formula	space group	system	functional	remark	result
reaction Ru(cod)(CO)3(g) + 9/16 chd(g) → Ru(s) + 0.9062 cod(g) + 15/16 C6H6(g) + 3/2 CO2(g)	-	chd: 1,3-cyclohexadiene, cod: 1,5-cyclooctadiene	CCSD(T) with measured sublimation enthalpies	-	reaction enthalpy at 298 K -0.93 eV
near-interfacial V_O defect with one F atom added, a-Al2O3 on a-InGaZnO4	-	2.5 Å into the amorphous InGaZnO4 from interface 2	r2SCAN	one site in one model; a nearby site is lower; a lower state of another sort isn't counted; a lower structure may be missing; not checked against measurements	binding energy (positive if bound) relative to interstitial F 6.3 Å into the amorphous InGaZnO4 (Fermi level at the VBM of amorphous InGaZnO4) 1.69 eV
interstitial H near the interface of SiO2 on relaxed Si0.25Ge0.75(001)	-	1.8 Å into the Si0.25Ge0.75 from interface 2, bonded to 1 Ge + 1 Si at charge +1, bonded to 1 Si at charge -1	r2SCAN	one site in one model; the same calculation in HSE06 missed its lab check	effective correlation energy U (charge 0) -0.12 eV
ordered Hf0.5Zr0.5O2	No. 7	N_O-Sc_Hf, polar orthorhombic phase, Hf and Zr in alternate (001) planes, charge +1, spin 1/2, on the O site with 2 Hf and 1 Zr at a mean 2.11 Å, about C1 symmetry, nucleus: Sc with 6 O at 2.00 to 2.27 Å and 1 N at 2.08 Å, part of the defect, 2.08 Å from the atom with the most spin	PBEsol on HSE06 geometries	transition-metal guests' couplings missed their lab check	isotropic ⁴⁵Sc hyperfine coupling a -7.78 MHz; axial ⁴⁵Sc hyperfine coupling b (A∥ = a + 2b) 3.49 MHz
bixbyite In2O3	Ia-3	Ti on In's site next to Zn on In's site, in its lowest form at each charge	DD-r²SCAN	not checked against measurements	relaxation volume (charge 0) -9.9 Å³; slope of the formation energy with tensile biaxial strain in the (001) plane (charge 0, minimum over orientations) 100 meV/%; slope of the formation energy with tensile biaxial strain in the (001) plane (charge 0, maximum over orientations) 124 meV/%; slope of the formation energy with tensile strain under uniaxial stress along [110] (charge 0, minimum over orientations) 16 meV/%; slope of the formation energy with tensile strain under uniaxial stress along [110] (charge 0, maximum over orientations) 70 meV/%
Nb(CH2)(CH3)2Cl2 + H2O abstraction channel of the gas-phase Nb(CH3)3Cl2 + OH reaction	-	-	PW6B95-D3(BJ)//ωB97X-D3(BJ)	the same calculation in ωB97M-V missed its lab check on activation energies	activation enthalpy at 298 K (from separated reactants, doublet path) -15.1 kJ/mol
formation of CH2OH* and H* from CH3OH* on the Ir(111) slab with Cp preadsorbed at a surface density of 1.9 nm⁻²	-	1.61 nm² cell	harmonic transition-state theory on optB88-vdW//rev-vdW-DF2	the same calculation in rev-vdW-DF2 missed its lab check on clean surfaces' barriers; the layer has a lower arrangement that the search missed	log10 of the forward rate constant in s⁻¹ (200 °C) 3.7; log10 of the forward rate constant in s⁻¹ (300 °C) 5.1; log10 of the forward rate constant in s⁻¹ (400 °C) 6.1; log10 of the backward rate constant in s⁻¹ (300 °C, per site at unit coverages) 4.9
Al(N(CH3)2)2Cp adsorbed on Al/Cu-terminated η2-CuAl(001) (axes b < c < a)	-	-	detailed balance with unit sticking on r²SCAN+rVV10//rev-vdW-DF2	the same calculation in rev-vdW-DF2 missed its lab check on binding energies; an adsorbate's ring lies on the surface, and has nearly left its metal	log10 of the desorption rate constant in s⁻¹ (200 °C) -13.1; log10 of the desorption rate constant in s⁻¹ (300 °C) -6.9; log10 of the desorption rate constant in s⁻¹ (400 °C) -2.6
MgF2(110)	-	reaction Mg* + THF(g) → Mg(THF)* at a top Mg atom (originally bonded to 5 F), 1.58 nm² cell	ωB97M-V//r²SCAN+rVV10	not checked against measurements	reaction energy of the ligand's uptake -1.43 eV
amorphous ZrO2 on amorphous Al2O3	-	O vacancy (charge +1; spin moment 1 μB; 5.7 Å into the amorphous ZrO2 from the interface; nearest its centre are Zr at 2.1 Å, Zr at 2.1 Å and Zr at 2.2 Å) in a stack	PBEsol on HSE06 geometries	atoms' shifts narrowly missed their lab check; one small model of the interface	initial-state O 1s binding-energy shift caused by the defect (one atom 2.7 Å from the defect's centre) 0.15 eV; initial-state O 1s binding-energy shift caused by the defect (one atom 2.8 Å from the defect's centre) 0.34 eV; initial-state O 1s binding-energy shift caused by the defect (one atom 3.0 Å from the defect's centre) 0.10 eV; initial-state O 1s binding-energy shift caused by the defect (one atom 3.2 Å from the defect's centre) 0.14 eV; initial-state O 1s binding-energy shift caused by the defect (one atom 3.4 Å from the defect's centre) 0.27 eV; initial-state O 1s binding-energy shift caused by the defect (one atom 3.5 Å from the defect's centre, the lower in value of 2 sorts there) 0.04 eV
the gas-phase protolysis Hf(NH2)3Cl + NH3 → Hf(NH2)4 + HCl	-	-	r²SCAN-D4//ωB97X-D3(BJ)	the same calculation in ωB97M-V missed its lab check on transition metals' reaction enthalpies	reaction enthalpy at 298 K 114.0 kJ/mol
protonolysis reaction Ga(CH3)3 + (CH3)2NNH2 → Ga(CH3N(CH3)NH)(CH3)2 + CH4 in the gas phase	-	-	transition-state theory with Eckart tunneling on PBE0-D3(BJ)//ωB97X-D3(BJ)	the same calculation in ωB97M-V missed its lab check on rates	log10 of the rate constant in cm³ molecule⁻¹ s⁻¹ (100 °C, high-pressure limit) -21.5; log10 of the rate constant in cm³ molecule⁻¹ s⁻¹ (200 °C, high-pressure limit) -20.3; log10 of the rate constant in cm³ molecule⁻¹ s⁻¹ (300 °C, high-pressure limit) -19.3; log10 of the rate constant in cm³ molecule⁻¹ s⁻¹ (400 °C, high-pressure limit) -18.7